Computed values

crystal; space group; method; bulk modulus B [GPa]
monoclinic Sr2LaGa11O20; #8; r2SCAN+rVV10; 121